First-principles data

perovskite cell of 8 CaTiO₃ units with 2 of its calcium atoms replaced by lead, 1 SQS cell, unstressed, sp. gr. P42mc, apc ≤ bpc ≤ cpc | PBEsol on r2SCAN+rVV10 geometries (remark: not checked against measurements) | average Born effective charge of Ti along the a axis: 6.65 e | mean Born effective charge Z*bb of Ti: 6.65 e | average Born effective charge of Ti along the c axis: 5.77 e | average Born effective charge of O along the a axis: -3.15 e | mean Born effective charge Z*bb of O: -3.15 e | average Born effective charge of O along the c axis: -2.88 e
periodic (111) heterostructure of alternating BaTiO₃ and CaTiO₃ perovskite layers, 1/1 layers, relaxed at zero stress, R3, referred to pseudocubic axes, a ≤ b ≤ c | PBEsol on r2SCAN+rVV10 geometries (remark: not checked against measurements) | average Born effective charge of Ti along the a axis: 6.28 e | mean Born effective charge Z*bb of Ti: 6.28 e | average Born effective charge of Ti along the c axis: 6.28 e | average Born effective charge of O along the a axis: -2.98 e | mean Born effective charge Z*bb of O: -2.98 e | average Born effective charge of O along the c axis: -2.98 e